With DD-RSH-CAM, we obtain for a Ca substitutional on La ($\mathrm{Ca_{La}}$) in hexagonal lanthanum oxide (space group P$\bar{3}$m1, #164) (remark: this charge state isn't settled) a nearest-neighbour distance d$_{NN}$ of Ca (neighbour: O), charge +2 of 2.32 Å and a Ca displacement from the ideal lattice site, charge state +2 of 0.45 Å. Calculations on CH$_{3}$ adsorbed on the Rh (100) facet with rev-vdW-DF2 yield a change in zero-point energy upon adsorption of 0.1 eV, a net adsorbate charge (Bader partitioning of the electron density) of -0.17 e, an adsorbate-induced work function change, one adsorbate per 1.16 nm² of -0.24 eV and a maximum harmonic vibrational wavenumber of the adsorbate of 3013 1/cm. With DFT (LDA), we obtain for perovskite BaZrO$_{3}$ with 2 substitutional Nb_Zr and 1 V_Ba in 8 formula units (most stable ordering found, relaxed to zero stress, space group R$\bar{3}$m, pc axes ordered a ≤ b ≤ c, single domain at 0 K, clamped lattice) (remark: not checked against measurements) a relative permittivity ε$_{r}$ in the c direction from the D–E chord between ±1 MV/cm of 74.0, an induced polarisation along the c axis at 1 MV/cm of 6.46 μC/cm² and a c-axis energy storage density (ESD) at 1 MV/cm of 3.18 J/cm³. Calculations on a C substitutional on N paired with an O substitutional on N ($\mathrm{C_{N}}$–$\mathrm{O_{N}}$) in wurtzite aluminum nitride (charge 0, Cs symmetry, atom: the defect's O, with 4 Al as neighbours) with DFT (r2SCAN) yield a largest principal self-force constant with all other atoms frozen of 13.9 eV/Å², a second-largest eigenvalue of the single-atom Hessian (all other atoms frozen) of 13.6 eV/Å² and a smallest eigenvalue of the on-site force-constant matrix with all other atoms held fixed of 11.1 eV/Å². With optB88-vdW//rev-vdW-DF2, we obtain for the reaction Ni(tmeda)Cl2* → Ni(CH3N(CH2)CH2CH2N(CH3)CH3)Cl2* + H* on Ni/Si-terminated NiSi(111) precovered with 7.8 Ni per nm² (1.54 nm² cell, tmeda: tetramethylethylenediamine) (remark: the same calculation in rev-vdW-DF2 missed its lab check on clean surfaces' barriers; the clean surface's value is doubtful; it binds differently on the clean surface) a transition-state destabilization relative to the clean surface, both energies referenced to the gas (positive = less stable) of -1.14 eV. Calculations on a Zn atom (bonded to 4 O; 2.57 Å from the defect) at an O vacancy (charge +2; the missing O was bonded to 2 In and 2 Zn; nearest metals In at 2.0 Å, In at 2.2 Å, Zn at 2.6 Å, Zn at 2.9 Å and Zn at 3.1 Å) in non-crystalline In–Ga–Zn oxide with [In]:[Ga]:[Zn] = 3:1:1 with DFT (r2SCAN) (remark: not checked against measurements; a learned potential made the glass; includes a lasting rearrangement of the glass; without the cell's charged background, about 0.2 eV higher per unit of positive charge; with the core hole its sign may differ) yield a ΔE$_{B}$(Zn 1s, initial state) with respect to the pristine-film Zn average of 0.39 eV and a Zn 1s binding energy shift without final-state effects, relative to the same atom in the absence of the defect of 0.61 eV. With binary-encounter-Bethe (BEB) theory on Hartree-Fock orbitals with an ωB97M-V threshold, we obtain for gaseous Mo(C6H6)2 (name: bis(benzene)molybdenum) (remark: not checked against measurements) a Maxwellian electron-impact ionization rate coefficient at T$_{e}$ = 2 eV of 5.4e-15 m³/s, a Maxwellian electron-impact ionization rate coefficient at T$_{e}$ = 3 eV of 2.2e-14 m³/s and a Maxwellian electron-impact ionization rate coefficient at T$_{e}$ = 5 eV of 8.2e-14 m³/s. Calculations on Ge on Si's site next to S on Si's site in diamond cubic Si (space group Fd-3m) (charge +1, spin 1/2, about C3v symmetry, nucleus: Si with 4 Si at 2.35 to 2.36 Å, 3.87 Å from the atom with the most spin, mean of 6 alike) with r2SCAN on HSE06 geometries (remark: the isotropic part lacks core polarization) yield a ²⁹Si Fermi contact term of -6.55 MHz and a ²⁹Si anisotropic HFCC A$_{aniso}$ (A∥ = A$_{iso}$ + 2A_aniso) of -0.61 MHz. Calculations on SiC (space group F-43m) (in tension along [221], other stresses relaxed) with DFT (r2SCAN) yield a true stress σ at a tensile strain of 1% of 5.21 GPa, a true stress σ at a tensile strain of 2.5% of 12.5 GPa, a true stress σ at a tensile strain of 5% of 23.4 GPa, a true stress σ at a tensile strain of 7.5% of 32.6 GPa, a true stress σ at a tensile strain of 10% of 40.0 GPa and a true stress σ at a tensile strain of 12.5% of 45.6 GPa. Calculations on an O atom (neighbours Zn at 1.89 Å (which has 4 O), Zn at 1.95 Å (5 O), Zn at 2.05 Å (3 O), In at 2.11 Å (4 O); 2.52 Å from the defect) at an O vacancy holding one H (charge +1; as H on metal; the missing O was bonded to 2 In and 2 Zn; nearest metals Zn at 1.9 Å, In at 2.0 Å, Zn at 2.3 Å, In at 2.4 Å and Ga at 3.4 Å) in amorphous InGaZnO4 (cooled at 3 K/ps) with LAK on r2SCAN geometries (remark: such values missed their lab check; a learned potential made the glass) yield a nuclear quadrupole coupling constant C_Q of ¹⁷O of -3.19 MHz and an asymmetry parameter η of the electric field gradient tensor of 0.82. Calculations on Ru(EtCp)2 adsorbed on bare MgO(100) (molecularly adsorbed at 0.71 per nm²) with r2SCAN+rVV10 yield a Bader net charge on the adsorbed molecule or its fragments of -0.11 e and an adsorption-induced vacuum level shift of -0.14 eV. Calculations on gaseous Co(MeCp)(chd) (name: (1,3-cyclohexadiene)(methylcyclopentadienyl)cobalt) with binary-encounter-Bethe (BEB) theory on Hartree-Fock orbitals with an ωB97M-V threshold (remark: not checked against measurements; its ionization threshold is unsure) yield a Maxwellian electron-impact ionization rate coefficient at T$_{e}$ = 2 eV of 1.3e-15 m³/s, a Maxwellian electron-impact ionization rate coefficient at T$_{e}$ = 3 eV of 7.9e-15 m³/s, a Maxwellian electron-impact ionization rate coefficient at T$_{e}$ = 5 eV of 4.2e-14 m³/s and a Maxwellian electron-impact ionization rate coefficient at T$_{e}$ = 10 eV of 2e-13 m³/s.